DFT results

Mg2ZrCr [P4/nmm]
functional: r2SCAN meta-GGA
ΔHf: 0.02 eV per atom